Simulation summary

r2SCAN meta-GGA predicts that V4WCr (Cmmm) has a net magnetic moment of 0.00 μB per atom. HSE06 hybrid DFT gives TiMgN2 (R-3m) a net magnetic moment of 0.00 μB per atom. HSE06 hybrid DFT gives NaTa3O8 (P21/c) a net magnetic moment of 0.00 μB per atom. HSE06+D3 gives ZnGaSbTe (R3m) a net magnetic moment of 0.00 μB per atom. rev-vdW-DF2 predicts that TiSe5 (Cmcm) has a net magnetic moment of 0.00 μB per atom. r2SCAN meta-GGA gives ScY3S6 (R3) a net magnetic moment of 0.00 μB per atom. r2SCAN meta-GGA gives La2Pd6Zn (P-3m1) a net magnetic moment of 0.00 μB per atom. r2SCAN+rVV10 gives Ti2ON2 (P1) a net magnetic moment of 0.00 μB per atom. r2SCAN meta-GGA predicts that Sc6SbS5 (C2/m) has a net magnetic moment of 0.00 μB per atom. r2SCAN meta-GGA predicts that Pd4ScCa3 (P4/mmm) has a net magnetic moment of 0.00 μB per atom. HSEsol gives GeTe3 (P21/c) a net magnetic moment of 0.00 μB per atom. r2SCAN meta-GGA predicts that IrNaGe2As (I4mm) has a net magnetic moment of 0.00 μB per atom. r2SCAN meta-GGA gives Al2CoMn (P4/mmm) a net magnetic moment of 0.64 μB per atom. r2SCAN meta-GGA predicts that Co4Mg9La11 (Cmmm) (remark: the magnetic order is undecided) has a net magnetic moment of 0.14 μB per atom. r2SCAN+U gives UNiBa2O6 (Fm-3m) (remark: the magnetic order is undecided) a net magnetic moment of 0.20 μB per atom. r2SCAN meta-GGA predicts that CuCoMnGe2 (P3m1) has a net magnetic moment of 0.00 μB per atom. r2SCAN meta-GGA predicts that Nb2CuSr3O9 (C2/m) has a net magnetic moment of 0.00 μB per atom. r2SCAN meta-GGA predicts that Pd4ErCa3 (Im-3m) (remark: 4f moments left out) has a net magnetic moment of 0.00 μB per atom. r2SCAN+rVV10 predicts that GeF4 (I-43m) has a net magnetic moment of 0.00 μB per atom. HSE06 hybrid DFT gives AgSeCN (R3m) a net magnetic moment of 0.00 μB per atom. r2SCAN meta-GGA gives WTe3O12 (P-1) a net magnetic moment of 0.00 μB per atom. r2SCAN+rVV10 predicts that stannite Ag2CdGeSe4 (I-42m) has a net magnetic moment of 0.00 μB per atom. r2SCAN meta-GGA gives Ba3NF3 (P21/m) a net magnetic moment of 0.00 μB per atom. r2SCAN meta-GGA predicts that YLu2 (R-3m) (remark: the magnetic order is undecided) has a net magnetic moment of 0.52 μB per atom. r2SCAN meta-GGA predicts that Nb3TiC4 (Cmmm) has a net magnetic moment of 0.00 μB per atom. HSEsol predicts that zinc-blende ZnPo has a net magnetic moment of 0.00 μB per atom. r2SCAN meta-GGA predicts that SrNa2Cl4 (Cmcm) has a net magnetic moment of 0.00 μB per atom. vdW-DF-cx gives rhombohedral elemental mercury a net magnetic moment of 0.00 μB per atom. HSE06 hybrid DFT predicts that CdCs2Te2 (Ibam) has a net magnetic moment of 0.00 μB per atom. r2SCAN meta-GGA gives ordered Sc1.5In0.5N (P63/mmc) a net magnetic moment of 0.00 μB per atom. HSEsol predicts that WSb14O24 (P1) has a net magnetic moment of 0.00 μB per atom. HSE06 hybrid DFT predicts that SnHgK2Te4 (I-42m) has a net magnetic moment of 0.00 μB per atom.